Simulation summary

We ran DFT-PBEsol on sulfur incorporated on the bromine sublattice (SBr) in K2PtBr4 (P4/mmm, #123) (1 in 16) (remark: doubtful: the result may have an error that comes from the set-up or the analysis) and found that its max. atomic spin moment ms is 0.351 μ_B.
When Cu2MnGaSe4 (I-42m, #121) is calculated with DFT-HSE06, the max. atomic spin moment ms is 4.311 μ_B.
We ran DD-PBE0 on Sn substituting for Ga (site 4 of 5) in In3Ga5Se8 (P3m1) (1 in 15) and found that its max. atomic spin moment ms is 0.145 μ_B.
We ran DFT-r2SCAN on wolframite-type NiWO4(010) surface (5.6 Å film) (remark: not the ground state) and found that its max. atomic spin moment ms is 1.675 μ_B.
We ran PBEsol+SOC on gallium incorporated on the iron sublattice (GaFe) in Ba3FeO4 (R-3c, #167) (1 in 4) and found that its max. atomic spin moment ms is 3.211 μ_B and its highest atom-resolved orbital moment mL in absolute value is 0.025 μ_B.
When Na5Co2S4Br (I4mm, #107) is calculated with DFT-r2SCAN, the max. atomic spin moment ms is 2.314 μ_B.
We ran AM05+U+SOC on Cs2UBr6 (Fm-3m, #225) and found that its max. atomic spin moment ms is 1.491 μ_B and its highest atom-resolved orbital moment mL in absolute value is 3.741 μ_B.
When CaTiF5 (C2/c) is calculated with r2SCAN+rVV10, the max. atomic spin moment ms is 0.753 μ_B.
We ran GAM on Y15AuO24 (R-3, #148) and found that its max. atomic spin moment ms is 0.777 μ_B.
When the (100) surface of Fe2CoNi3 (Cmmm) (5.2 Å film) is calculated with DFT-r2SCAN, the max. atomic spin moment ms is 3.271 μ_B.
We ran optPBE-vdW on LiHoSe2 (R-3m, #166) and found that its max. atomic spin moment ms is 3.736 μ_B.
We ran optPBE-vdW on α-TeVO4(001) surface (12.1 Å film) and found that its max. atomic spin moment ms is 1.025 μ_B.
When H4CoO2Br2 (C2/m, #12) is calculated with DFT-r2SCAN, the max. atomic spin moment ms is 2.575 μ_B.
We ran mBEEF on Cr2ZnC (P63/mmc, #194) (remark: doubtful) and found that its max. atomic spin moment ms is 1.521 μ_B.
When a neutral bismuth-on-selenium antisite defect (BiSe) (next to 6 Ba) in Ba2Bi2Se5 (P-3m1, #164) (36-atom cell) is calculated with DFT-r2SCAN (remark: doubtful: differences from other cells or methods may come from unequal k-meshes, smearings or other settings), the max. atomic spin moment ms is 0.316 μ_B.
We ran DFT-r2SCAN on RbGdTe4 (P4/nbm, #125) and found that its max. atomic spin moment ms is 7.095 μ_B.
We ran HISS on VFeSb (P63/mmc, #194) (remark: doubtful) and found that its max. atomic spin moment ms is 2.390 μ_B.
We ran HSE12 on Ba2IrCuO6 (I4/m, #87) (remark: not the ground state) and found that its max. atomic spin moment ms is 1.461 μ_B.
When the (10-10) surface of MnSe (P63mc) (14.3 Å film) is calculated with SCAN+rVV10 (remark: not the ground state), the max. atomic spin moment ms is 4.501 μ_B.
When PuOI (P4/nmm, #129) is calculated with DFT (LDA), the max. atomic spin moment ms is 4.647 μ_B.
When a neutral Zr vacancy (site 2 of 2) in Zr2TiSiO8 (Cmm2) (48-atom cell) is calculated with DFT-r2SCAN, the max. atomic spin moment ms is 0.709 μ_B.
When Sc2CrF8(110) surface (C2/m, #12) (15.3 Å film) is calculated with DFT-r2SCAN, the max. atomic spin moment ms is 3.277 μ_B.
We ran WC on Mn2CoAl (F-43m, #216) (remark: doubtful: the moment doesn't fit the electron count, so bands are partly filled on this k-mesh) and found that its max. atomic spin moment ms is 3.018 μ_B.
We ran DFT-HSE06 on MoVSe4 (Pmma, #51) and found that its max. atomic spin moment ms is 1.402 μ_B.
When Na4NiTeO6 (P-1, #2) is calculated with r2SCAN+rVV10, the max. atomic spin moment ms is 1.664 μ_B.
We ran LAK on In2MnHfTiS6 (C2, #5) and found that its max. atomic spin moment ms is 4.356 μ_B.
We ran DFT-PBEsol on AgCuF6(10-10) surface (R-3, #148) (6.1 Å film) and found that its max. atomic spin moment ms is 0.687 μ_B.
We ran vdW-DF-C09 on Cs2IrPdO6 (P-3m1) (remark: not the ground state) and found that its max. atomic spin moment ms is 1.288 μ_B.
We ran DFT-PBEsol on tantalum incorporated on the tungsten sublattice (TaW) in cubic double perovskite Ba2ZnWO6 (1 in 4) and found that its max. atomic spin moment ms is 0.075 μ_B.
When Mg2VO3 (C2/m, #12) is calculated with DFT-r2SCAN, the max. atomic spin moment ms is 2.470 μ_B.
When HfTa3Mn8 (P3m1, #156) is calculated with r2SCAN+rVV10 (remark: doubtful), the max. atomic spin moment ms is 2.669 μ_B.
We ran DFT-HSE06 on the (11-20) surface of RbMnVCl6 (P312) (12.6 Å film) and found that its max. atomic spin moment ms is 4.601 μ_B.